DFT results

Within GGA-PBEsol, neutral V_In (next to 1 Ag and 8 Au) in Au6AgIn3 in P2_1/m (40-site supercell, all Δμ = 0 relative to the elemental phases) is found to have a formation energy E_f of 1.49 eV. Within r²SCAN, Co2Cu2Al(10-11) surface in R-3m (film 6.6 angstroms in thickness) (remark: doubtful) is found to have a surface energy of 1.34 J/m². Within PBEsol+SOC, the (110) surface of FePt5Zn4 in P4/mmm (4.0 Å film) is found to have a calculated electronic band gap of 0.00 eV. MgSnN2(110) surface in I-42d (film 6.8 angstroms in thickness) was studied in MACE-MPA-0+D3(BJ) (machine-learned potential), where its surface energy equals 2.01 J/m². BaMn2Ge2(100) surface in I4/mmm (film 8.1 angstroms in thickness) was studied in SOGGA, where its density of states within about 0.2 eV of the Fermi energy equals 0.615 states/eV per atom, its spin polarisation near the Fermi level equals -20.43 % and its largest atomic spin magnetic moment equals 2.755 μ_B. Within r²SCAN, YCu3P2 in P-3m1 is found to have a density of states within about 0.2 eV of the Fermi energy of 0.064 states/eV per atom. CaAg2In(10-10) surface in P6_3/mmc (film 4.1 angstroms in thickness) was studied in SOGGA (remark: doubtful), where its WF equals 3.27 eV. A film, in (110) orientation, of Mg2Cr2O7 (ca. 15 Å thick, in the ordered crystal's own setting) was studied in r²SCAN, where its conduction band minimum below the vacuum level equals 4.73 eV. Be_Si (site 2 of 2) in SiSe2 in P2_1/c (1 of 8 replaced) was studied in LDA (remark: doubtful: it includes the strain energy of another functional's geometry), where its energy of substitution equals 0.96 eV. Within rev-vdW-DF2, Sc3Ir3Ge2Si in P31m is found to have a density of states within about 0.4 eV of the Fermi energy of 0.345 states/eV per atom. Neutral V_Rb in Rb2TaSCl5 in I4mm (cell size N_atoms = 36) was studied in r²SCAN, where its average outward displacement of the defect's nearest neighbors equals 0.039 Å and its largest displacement of a host atom equals 0.139 Å. Neutral C_N (site 1 of 5) in Ta5VCN5 in P3m1 (48-site supercell, all Δμ = 0 relative to the elemental phases) was studied in HSE (remark: doubtful: it includes the strain energy of another functional's geometry), where its formation energy E_f equals 1.81 eV. The (0001) surface of PuCl3 in P63/m (4.2 Å film) was studied in GGA-PBEsol (remark: doubtful), where its density of states within about 0.2 eV of the Fermi energy equals 1.906 states/eV per atom and its spin polarisation near the Fermi level equals 100 %. The (110) surface of HfTiMoNi in P4mm (4.5 Å film) was studied in HSE, where its WF equals 4.15 eV. Neutral V_Mg in MgLaGa2Al in I-4m2 (25-site supercell, all Δμ = 0 relative to the elemental phases) was studied in PET-OMAD-S (machine-learned potential), where its formation energy E_f equals 0.68 eV. MgCdZn2Se4(010) surface in Cm (film 6.2 angstroms in thickness) was studied in HISS, where its VBM depth below vacuum equals 6.64 eV. Within PBEsol+SOC, LiUN2(001) surface in I4_1/amd (film 11.0 angstroms in thickness) (remark: doubtful) is found to have a density of states within about 0.2 eV of the Fermi energy of 1.249 states/eV per atom, a largest atomic spin magnetic moment of 0.674 μ_B and a max. abs. orbital moment on a single atom of 0.684 μ_B. Ge_Ga (site 3 of 4) in ordered GaTe0.25Se0.75 in Pmn2_1 (1 of 16 replaced) was studied in HSE06+D3(BJ), where its calculated electronic gap between occupied and empty levels equals 0.000 eV. ordered Si0.25Ge0.75O2 in Cc was studied in SevenNet-l3i5+D3(BJ) (machine-learned potential), where its enthalpy of formation equals -1.91 eV atom⁻¹. Within OFR2, Cu8GaSiGe in Imm2 (remark: doubtful: it includes the strain energy of another functional's geometry) is found to have a mixing enthalpy with respect to Immm Cu8GaGe2 and Immm Cu8GaSi2 of -0.279 meV per atom. Within r²SCAN, neutral V_In (site 3 of 5) in In5NP2As2 in Cm (30-site supercell, all Δμ = 0 relative to the elemental phases) is found to have a formation energy E_f of 3.17 eV. LaGaTeSe in Pm was studied in r²SCAN, where its atomic volume equals 27.5 Å³/atom. Within SCAN+rVV10, the (311) surface of NbIr3 in Pm-3m (7.0 Å film) is found to have a density of states within about 0.2 eV of the Fermi energy of 0.916 states/eV per atom. CsRbTlSb in Imm2 was studied in PET-OMat-S (machine-learned potential), where its Hill shear modulus equals 4.44 GPa, its Young's modulus E in the Hill approximation equals 11.66 GPa, its Hill-averaged Poisson ratio equals 0.314, its vL (polycrystal) equals 1.814 km/s, its aggregate shear-wave velocity VS equals 0.945 km/s and its θD^el equals 88.18 K. Within MEAM (force field), CoNi3 in P4/mmm is found to have a lowest optical phonon frequency at Γ (imaginary shown as negative) of 150.0 cm^-1. Within r²SCAN, Co_Fe in Ba3NbFe2O9 in P-3m1 (1 of 4 replaced) is found to have an a of 5.664 Å, a unit cell dimension c of 6.950 Å, an average bond length at the dopant site (6 nearest neighbors) of 2.027 Å and a volume change per atom of -0.829 %. Neutral V_H in YC3O6H3 in R3m (cell size N_atoms = 26) was studied in r2SCAN+D3(BJ), where its net spin magnetization integrated over the cell equals 1 μ_B and its largest atomic spin magnetic moment equals 0.235 μ_B. Within r2SCAN+D3(BJ), neutral Cu_i in CaMgF4 in C2/c (24-site supercell, all Δμ = 0 relative to the elemental phases) (remark: doubtful: it includes the strain energy of another functional's geometry) is found to have a formation energy E_f of 5.19 eV. Within GGA-PBEsol, InAsS3 in Immm (remark: doubtful: it relaxed to a cell whose proportions differ from the given one's by over 8%) is found to have an enthalpy of formation of -0.03 eV atom⁻¹. Within MACE-MPA-0 (machine-learned potential), Cs2KNa3I6 in Cm is found to have an atomic volume of 44.1 Å³/atom. V2MoAu(110) surface in P4/mmm (film 11.0 angstroms in thickness) was studied in GGA-PBEsol, where its density of states within about 0.2 eV of the Fermi energy equals 1.096 states/eV per atom. A neutral Yb vacancy in YbRu2Ge2 in I4/mmm (25-atom cell, from the pure elements) was studied in AM05 (remark: doubtful: it includes the strain energy of another functional's geometry), where its formation energy E_f equals 4.18 eV.